DFT results

unsupported (111) nanosheet comprising 5 cationic layers of orthorhombic Pca21-HfO2, polar direction [001], 1×2 periodicity, OH⁻/H⁺ adsorbed on the positive/negative surface, 1 of each ion per 90 Å² cell | one-shot HSE06 on r²SCAN+rVV10 orbitals and geometries (remark: not checked against measurements; sensitive to the arrangement of H; the k-mesh can miss a band edge) | bulk-referenced electron affinity (positive polarization face): 1.14 eV | electron affinity χ of the negatively poled surface, referenced to the bulk conduction band minimum: 2.05 eV
substrate-free ZrO2 film 6 cation layers thick, cut parallel to the (001) plane of the non-polar Pbcn crystal, indices for (a, b, c) = (5.0, 5.6, 5.2) Å, 1 H2O(ads) per 28 Å² on each side | one-shot HSE06 on r²SCAN+rVV10 orbitals and geometries (remark: not checked against measurements; the Pbcn crystal isn't quite a minimum; it may have no barrier to the lower form; sensitive to the arrangement of H; only metastable; the k-mesh can miss a band edge) | electron affinity measured from the bulk EC to the mean of the two surface vacuum levels: 1.24 eV
unsupported (101) nanosheet comprising 8 cationic layers of orthorhombic Pca21-Hf0.5Zr0.5O2, spontaneous polarization along c, Hf and Zr on alternating atomic planes, substitutional NH on O sites at 1 per 37 Å² of each surface | HSE06 on r²SCAN+rVV10 geometries (remark: not checked against measurements; sensitive to the arrangement of H; the k-mesh can miss a band edge) | bulk-referenced electron affinity (positive polarization face): 0.39 eV | electron affinity χ of the negatively poled surface, referenced to the bulk conduction band minimum: 2.08 eV
free-standing rutile (P42/mnm) TiO2(110) slab with 3 cation layers, clean surface | one-shot HSE06 on r²SCAN+rVV10 orbitals and geometries (remark: not checked against measurements; one-shot gaps come out too wide in this compound; the k-mesh can miss a band edge) | electron affinity averaged over both surfaces: 4.96 eV | calculated band gap Eg (counting any surface states): 3.44 eV
a free-standing (11-20) film of 6 cation layers cut from α (corundum, R-3c) Al2O3, indexed on a 4.8 × 4.8 × 13.0 Å cell, with 1 NH3 taken up on each face per 36 Å² cell | r²SCAN+rVV10 (remark: not checked against measurements; sensitive to the arrangement of H; the k-mesh can miss a band edge) | electron affinity measured from the bulk EC to the mean of the two surface vacuum levels: -0.49 eV
freestanding (100) film of cubic-phase CeO2 (fluorite, space group Fm-3m) with a thickness of 6 cation layers, with 3 adsorbed H2O per face in a 29 Å² surface unit cell | one-shot HSE06 on r²SCAN+rVV10 orbitals and geometries (remark: not checked against measurements; some molecules are loosely bound and turn easily; sensitive to the arrangement of H; one-shot gaps come out too wide in this compound; the k-mesh can miss a band edge) | electron affinity of the surface with the higher vacuum level: 3.07 eV | electron affinity χ at the face with the lower vacuum level: 2.79 eV | calculated band gap Eg (counting any surface states): 4.53 eV
substrate-free film of 6 cation layers cut parallel to (10-10) from a wurtzite-type AlN crystal (P63mc), relaxed in-plane lattice parameters, as-cut surface areas, clean surfaces | HSE06 on r²SCAN+rVV10 geometries (remark: not checked against measurements; the k-mesh can miss a band edge) | electron affinity measured from the bulk EC to the mean of the two surface vacuum levels: 1.06 eV
free-standing α-PbO2-type (Pbcn) GeO2(110) slab with 4 cation layers, bare slab, Miller indices for a 4.3 × 5.3 × 4.8 Å cell | one-shot HSE06 on r²SCAN+rVV10 orbitals and geometries (remark: not checked against measurements; the k-mesh can miss a band edge) | electron affinity measured from the bulk EC to the mean of the two surface vacuum levels: 5.21 eV
free-standing (110) film of 10 cation layers cut from zinc blende (F-43m) GaN, bare slab, Miller indices for a 4.5 × 4.5 × 4.5 Å cell | r²SCAN+rVV10 (remark: not checked against measurements; the k-mesh can miss a band edge) | electron affinity measured from the bulk EC to the mean of the two surface vacuum levels: 4.03 eV